First-principles data

With r2SCAN+rVV10, we obtain for a surface Ta atom (bonded to 10 Ta, and to Si and I of the adsorbate; 0.1 Å above the adsorbate-free surface's top heavy atom) beside reacted SiH2I2 (split into SiH (on Ta), H (on Ta) and 2 × I (on Ta)) on pristine Ta(110) (adsorbed at an areal density of 0.81/nm²) (remark: other products may be lower) a shortest Ta–Ta bond of 2.87 Å, a maximum Ta–Ta bond length of 3.34 Å, a distance from surface Ta to the bonded Si atom of the adsorbate of 2.71 Å and a distance from surface Ta to the bonded I atom of the adsorbate of 3.05 Å.